Calculated properties

PdSn4 in Ccce (-1.5% uniaxial strain along [001], other dimensions held) was studied in SevenNet-l3i5 (machine-learned potential), where its energy relative to the unstrained cell equals 1.181 meV/atom and its uniaxial stress, positive in tension equals -1.046 GPa.
Within DFT-r2SCAN, Hf2ZrNbO8 in P-4m2 (+0.75% uniaxial strain along [110]) is found to have an energy relative to the unstrained cell of 0.757 meV/atom and a uniaxial stress, positive in tension of 3.150 GPa.